DFT results

| formula | symmetry | case | method | remark | result | experiment |
|---|---|---|---|---|---|---|
| NaLaHf2S6 | Amm2 | - | RPBE | doubtful: it includes the strain energy of another functional's geometry | E_f -1.49 eV per atom | - |
| YSc2N3 | P-3m1 | - | MACE-MPA-0+D3(BJ) (machine-learned potential) | - | softest optical mode frequency at q = 0 (negative if unstable) 155.2 cm⁻¹ | - |
| WMo2Re2S10 | - | sheet, +1.2% biaxial strain in its plane | AM05 | - | EA 4.31 eV | - |
| high quartz (silica) | - | - | HSE06 hybrid DFT | - | calculated bandgap 7.25 eV | SiO2 (amorphous, fused silica): band gap = 9.0 eV (298 K) |
| cubic cesium calcium bromide | - | - | MACE-MPA-0 (machine-learned potential) | - | cell volume per atom 38.5 Å^3/atom | - |
| PbSnO2 | - | free-standing 2D crystal, in-plane εxx = εyy = +3.2% | DFT (PBE) | - | average in-plane stress σ2D (+ tensile, − compressive) 1.685 N/m | - |
| AlGaSb2 | P-4m2 | - | HSE06@PBE | - | calculated bandgap 0.88 eV | - |
| GeSb2Se2Te2 | - | free-standing 2D crystal, +2% in-plane uniaxial strain perpendicular to the shortest lattice vector, other dimensions fixed | DFT-LDA | doubtful | EA 4.22 eV | - |